anatase TiO₂ co-doped with 1 Ga and 1 P on Ti sites per 16 formula units, most stable configuration found, fully relaxed cell, P1 symmetry, ideal anatase axes with a ≤ b
functional: r²SCAN+rVV10
remark: this method missed its lab check; the cell is polar, so this may be a frozen ferroelectric's response
ω_soft (E ∥ a): 257 cm⁻¹
soft-mode frequency (E ∥ b): 161 cm⁻¹
soft-mode frequency ωs in the c direction: 319 cm⁻¹
soft-mode fraction of the ionic dielectric tensor component ε_ion,aa: 0.14
soft-mode share of the b-axis lattice permittivity: 0.11
fraction of the c-axis ionic permittivity due to the soft mode: 0.15

4H-silicon carbide, Nb dopant on a Si site (NbSi), 1×10²⁰ cm⁻³ defects of charge +1 on quasi-cubic Si sites of the 4H lattice, mean over crystal directions, ignoring scattering by free carriers
functional: HSE06 (partly with r²SCAN force constants) + T-matrix and Boltzmann transport
remark: the same calculation in r2SCAN missed its lab check on dopants that give free carriers; the defect's scattering is probably a little low; from a small supercell, whose images affect the defect strongly
κL reduction at 300 K: 62 %
increase in inverse thermal conductivity at 300 K: 3.5 m K/kW

unsupported 6-cation-layer HfO₂ (101) slab cleaved from the tetragonal P42/nmc phase, indexed on a 3.6 × 3.6 × 5.2 Å cell, bare, doped with 1 Nb for Hf and 1 N for O per 45 Å² cell, dopants in the second cation layer
functional: r²SCAN+rVV10
remark: not checked against measurements; the doped film is only metastable
avg. effective CN of Nb: 4.4
mean distance from Nb to its bonded neighbours: 1.951 Å
average Bader charge on the niobium atoms: 2.73 e
mean number of cations bound to N: 4
mean distance from N to its bonded neighbours: 2.150 Å
average Bader charge on the nitrogen atoms: -1.54 e

Σ5 (210) symmetric tilt grain boundary about the [001] axis in L12 Al₃Sc, with S substituting for Sc, solute coverage of 0.89 nm⁻²
functional: LAK + Landauer transport
remark: the same calculation in r2SCAN missed its lab check on pure metals' clean boundaries; may not be converged
ΔγGB (specific resistance change from the clean GB): 0.4 fΩ m²
area-specific resistance: 1.96 fΩ m²
mean reflection coefficient for electrons: 53.0 %
conductance per area from the Landauer formula: 0.2701 ×10¹⁵ S/m²

single gas-phase pair of neutral K and I atoms, lowest electronic state found, head-on collision, vs. center-of-mass energy
functional: scalar-relativistic Hartree-Fock
remark: not checked against measurements
apsis of the collision at 1 eV: 2.264 Å
apsis of the collision at 3 eV: 2.137 Å
apsis of the collision at 10 eV: 1.881 Å
apsis of the collision at 30 eV: 1.544 Å
apsis of the collision at 100 eV: 1.184 Å
apsis of the collision at 300 eV: 0.875 Å

reaction Al(N(CH3)2)(acac)* → Al(acac)* + N(CH3)2* on Al-terminated RuAl(100), acac: acetylacetonate
functional: RPBE//rev-vdW-DF2
transition-state energy relative to the adsorbed reactant: 1.32 eV

aqueous conversion of [Sn(SO4)(OH)2(H2O)3] (octahedral, singlet, ligand bound by 1 sulfuryl O) to [Sn(SO4)(OH)2(H2O)2] (octahedral, singlet, ligand bound by 2 sulfuryl O), balanced by liquid water; ligand, in any protonation state: sulfate
functional: r²SCAN-D4/SMD//B3LYP-D4 with no outer waters
remark: not checked against measurements
standard Gibbs free energy change at 25 °C: 18.6 kJ/mol

clean β-Si₃N₄(0001) surface, Al atom (bonded to 2 C and Cl, and to N of the surface) of intact adsorbed AlMe2Cl, surface coverage 0.67 nm⁻²
functional: r²SCAN on r²SCAN+rVV10 geometries
remark: the surface is metastable, as it has a lower form; at best metastable, as a reacted form is lower
ground-state q_Bader(Al): 2.32 e
final-state Bader charge of Al, including the core-hole charge: 2.40 e
adsorbate Bader electron gain in the core-hole state (overstates charge transfer): 0.33

bare Mo(110) vs. a-SiO₂ (4.1 OH/nm²), initial uptake of MoCl5 after the inhibitor trichloro(propyl)silane (100 Pa; a full layer wherever it stays), precursor partial pressure 10 Pa
functional: transition-state theory on r²SCAN+rVV10 (no better than guessing on published processes)
remark: this method missed its lab check on sticking probabilities; first steps on ideal surfaces, not a film's selectivity; one patch of a glass that a learned potential made; the limits are for a further step that takes 1 s or no time; the slab has a lower form; this approach missed its lab check on selectivity; uptake on Mo(110) is rough; uptake on SiO2 may be too low
lower bound on the base-10 logarithm of the uptake rate on Mo(110) relative to SiO₂ at 400 °C: 0.3
maximum log10 ratio of uptake rates, Mo(110) over SiO₂, at 400 °C (upper bound): 1.8

a CuInP2S6-type monolayer of CuInP2S6, at +2% biaxial strain, in a form with no polar shift, on the polar form's lattice
functional: r2SCAN
remark: not checked against measurements
energy measured from the polar state: 370.36 meV per 10-atom cell

gas-phase dissociative ionization e⁻ + AuMe3(PMe3) → AuMe3 + PMe3⁺ + 2 e⁻
functional: B2GP-PLYP-D3(BJ)//ωB97X-D3(BJ)
remark: not checked against measurements
thermodynamic threshold energy at 0 K: 9.63 eV

pristine NiSi(010) in the Pnma setting with b as the smallest lattice parameter, Al atom (in CH3Al; bonded to C, and to Ni and 2 Si of the surface) of reacted AlHMe2 (split into CH4Al (on Ni and Si) and CH3 (on Si)), surface coverage 0.89 nm⁻²
functional: r²SCAN ΔSCF on r²SCAN+rVV10 geometries
remark: its lab check passed, but had no case like this; the thin slab distorts; the surface is metastable, as it has a lower form; its calibration, in a metal, may not carry over; other products may be lower
EB(Al 2p3/2) (EF = 0, calibrated to one experimental line): 72.47 eV

bare TiN(100), tetrakis(dimethylamido)hafnium adsorbed on a full inhibitor layer of bis(dimethylamino)dimethylsilane (bound by SiMe2(NMe2)2 → SiC4H12N* + C2H6N*; 1.1 per nm²), less one molecule per cell,, 1.78 nm² cell, gas at 10 Pa
functional: transition-state theory on optB88-vdW//r²SCAN+rVV10
remark: not checked against measurements; with estimated vibrations
log₁₀ of the equilibrium fractional surface coverage of the undissociated molecule at 250 °C, reactions excluded: 0.0

elementary step SiH₂Cl₂* + * → SiH₂Cl* + Cl* on Cu(111)
functional: harmonic transition-state theory on r²SCAN+rVV10//rev-vdW-DF2
remark: the same calculation in rev-vdW-DF2 missed its lab check on barriers
log10 k_fwd (s⁻¹) at 200 °C: 8.4
log10 k_fwd (s⁻¹) at 300 °C: 9.1
log10 k_fwd (s⁻¹) at 400 °C: 9.7
log10 of the site-normalized backward rate constant in s⁻¹ at unit coverages, 300 °C: 4.0
log10 of the reaction probability per incident gas molecule at 300 °C: -0.2

methyl-functionalized amorphous SiO₂ (model of SiOCH) with 2.8 Si-CH₃/nm² and 1.4 OH/nm², bis(cyclopentadienyl)ruthenium adsorbed on a full inhibitor layer of bis(dimethylamino)dimethylsilane (bound by SiMe2(NMe2)2 + H* → SiC4H12N* + C2H7N; 0.7 per nm²), 1.45 nm² supercell
functional: transition-state theory on r²SCAN+rVV10
remark: not checked against measurements; one patch of a glass that a learned potential made; the slab may have a lower form; with estimated vibrations
Arrhenius desorption activation energy of the intact molecule at 250 °C: 0.51 eV
log10 of the frequency factor for molecular desorption in s⁻¹ at 250 °C: 16.3
log10 of the molecular desorption rate constant in s⁻¹ at 150 °C: 10.2
log10 of the molecular desorption rate constant in s⁻¹ at 250 °C: 11.4
log10 of the molecular desorption rate constant in s⁻¹ at 350 °C: 12.2

CH₂CHCH₂ on Co/Si-terminated CoSi(100) with 8.5 preadsorbed SiCl per nm², surface cell area 1.17 nm²
functional: RPBE//rev-vdW-DF2
remark: the same calculation in rev-vdW-DF2 missed its lab check on clean surfaces; the program warned about an electronic state; an adsorbed state may be short-lived; the search may have missed a lower arrangement of the layer; it binds differently on the clean surface
change in adsorption energy relative to the clean surface (positive = weaker binding): 1.72 eV